Calculated properties

Within GGA-PBEsol, the (110) surface of rock salt lead(II) selenide [Fm3̄m] (6.6 Å thick layer) (remark: doubtful: it includes the strain energy of another functional's geometry) is found to have a surface energy per unit area of 0.61 J/m2.